| crystal | space group | method | result |
|---|---|---|---|
| HfCu$_4$ZnAl$_2$ | R$\bar{3}$m, rhombohedral | r²SCAN | imaginary part of the dielectric constant due to interband transitions at 3 eV 13; imaginary part of the dielectric constant due to interband transitions at 5 eV 8.5 |
| RbNaZn3O4 | Cm | r²SCAN | distance between the nearest zinc and oxygen atoms 1.90 Å; distance between the nearest sodium and oxygen atoms 2.19 Å; distance between the nearest rubidium and oxygen atoms 2.84 Å |
| ordered Hf$_{0.5}$Ti$_{0.5}$B$_2$ | Immm, orthorhombic | r²SCAN | unscreened intraband plasma energy 4.13 eV; minimum unscreened ħω_p over polarizations 3.99 eV; lowest plasmon frequency 22.26 eV; fraction of incident sunlight absorbed by an opaque specimen 44 %; T$_{vis}$ of a 10 nm film 22 %; bandwidth of hyperbolic dispersion 0.00 eV |
| CaAlGeF | P4/nmm, tetragonal | r²SCAN | convex hull distance ΔE$_{hull}$ 42 meV/atom; cohesive energy (E$_{coh}$) 4.46 eV per atom; volumetric mass density 3.67 g cm⁻³ |
| HfNi$_6$Ga | P4/mmm, tetragonal | r²SCAN | shear modulus G 89.2 GPa; Young's modulus (Y) 233 GPa; ν 0.31; volumetric mass density 10.6 g cm⁻³; modulus of hydrostatic compression 202 GPa; universal elastic anisotropy (A$_U$) 0.92 |
| Cs$_2$YCd$_3$F$_{12}$ | R$\bar{3}$m, rhombohedral | r²SCAN | electronic DOS at the Fermi energy 0.26 per eV per atom |
| SrBiSb$_2$ | P4/mmm, tetragonal | r2SCAN+rVV10 | imaginary part of the dielectric constant due to interband transitions at 3 eV 6.6; imaginary part of the dielectric constant due to interband transitions at 5 eV 4.5 |
| NaVF4 | P21/c | r2SCAN+U | absolute value of eQV_zz/h at the vanadium nucleus 11.4 MHz; highest zero-field quadrupole resonance frequency of the V nuclei 2.44 MHz |
| BaAsS2 | P21/c | r2SCAN+rVV10 | occupation n_5p per Ba atom 6.0; occupied Ba 5p band center relative to the valence band maximum -12.78 eV; occupation n_4s per As atom 1.8; occupied As 4s band center relative to the valence band maximum -10.69 eV; occupation n_4p per As atom 3.0; occupation n_3p per S atom 4.9 |
| La2Ni2Al | Immm | r²SCAN | unscreened intraband plasma energy 3.47 eV; lowest plasmon frequency 12.25 eV; −Re(ε)/Im(ε) at a wavelength of 633 nm 0.14; fraction of incident sunlight absorbed by an opaque specimen 39 %; T$_{vis}$ of a 10 nm film 22 %; bandwidth of hyperbolic dispersion 0.00 eV |
| Ba$_2$Sr$_3$Au$_4$ | P2$_1$/c, monoclinic | r²SCAN | average Bader charge of Ba 1.17 e; average Bader charge of Sr 1.29 e; average Bader charge of Au -1.55 e |
| AgHfF$_6$ | Fm$\bar{3}$m, cubic | r²SCAN | electron effective mass m* 1.10 m0 |
| K$_4$CuAgSb$_2$ | C2/m, monoclinic | r2SCAN+rVV10 | occupation n_3p per K atom 6.0; occupied K 3p band center relative to the valence band maximum -14.68 eV; occupation n_3d per Cu atom 9.8; occupied Cu 3d band center relative to the valence band maximum -1.76 eV; occupation n_4d per Ag atom 9.9; occupied Ag 4d band center relative to the valence band maximum -4.10 eV |
| C$_{10}$H$_{11}$Cl$_4$CuN$_3$ | P$\bar{1}$, triclinic | r2SCAN+rVV10 | average volume of copper atoms by Bader partitioning 12.8 Å³; average volume of carbon atoms by Bader partitioning 10.1 Å³; average volume of nitrogen atoms by Bader partitioning 13.1 Å³; average volume of hydrogen atoms by Bader partitioning 4.8 Å³; average volume of chlorine atoms by Bader partitioning 31.9 Å³ |
| LaNiO$_2$(O$_2$) | P$\bar{1}$, triclinic | r2SCAN+U | shear modulus G 45.0 GPa; Young's modulus (Y) 119 GPa; ν 0.32; volumetric mass density 5.62 g cm⁻³; modulus of hydrostatic compression 107 GPa; universal elastic anisotropy (A$_U$) 1.3 |
| Ni$_5$S$_4$ | I$\bar{4}$2m, tetragonal | HSE | calculated band gap in one spin channel 0.43 eV |
| SrCaRu$_2$Ge$_2$ | P4mm, tetragonal | r²SCAN | average interband ε₂ between 800 and 2500 nm 23 |
| Sc2RhGa2 | C2/m | r²SCAN | 11 component of the elastic stiffness tensor in Voigt notation 139 GPa; 12 component of the elastic stiffness tensor in Voigt notation 88.1 GPa; 13 component of the elastic stiffness tensor in Voigt notation 81.4 GPa; 22 component of the elastic stiffness tensor in Voigt notation 116 GPa; 23 component of the elastic stiffness tensor in Voigt notation 104 GPa; 33 component of the elastic stiffness tensor in Voigt notation 124 GPa |
| Ni$_2$Pt | Pm, monoclinic | r²SCAN | average Bader charge of Ni 0.26 e; average Bader charge of Pt -0.51 e |
| Sc$_9$Hf$_2$Zr | P4/mmm, tetragonal | r²SCAN | 11 component of the elastic stiffness tensor in Voigt notation 103 GPa; 12 component of the elastic stiffness tensor in Voigt notation 32.9 GPa; 13 component of the elastic stiffness tensor in Voigt notation 54.3 GPa; 33 component of the elastic stiffness tensor in Voigt notation 85.0 GPa; 44 component of the elastic stiffness tensor in Voigt notation 44.4 GPa; 66 component of the elastic stiffness tensor in Voigt notation 49.6 GPa |
| Ba$_2$InGa$_2$ | C2/c, monoclinic | r²SCAN | volumetric mass density 5.47 g cm⁻³ |
| La$_2$CuMnO$_6$ | C2/m, monoclinic | r2SCAN+U | effective mass of holes normal to the (100) plane 0.39 m0; hole effective mass along the c axis 4.0 m0; m*$_h$,b 4.2 m0 |
| Ca$_3$RhGa$_3$ | C2/m, monoclinic | r²SCAN | volume per atom 23.4 A^3/atom |
| Ba3Al3As5 | R-3c | r2SCAN+rVV10 | average Bader charge of Ba 1.39 e; average Bader charge of Al 2.00 e; average Bader charge of As -2.03 e |